DFT results

crystal; case; theory; remark; work function [eV]
SnAsSe3; sheet, two layers, turned 180°, Se over Se; LDA; -; 5.33
NbSeTe; 2D slab; rev-vdW-DF2; doubtful; 5.23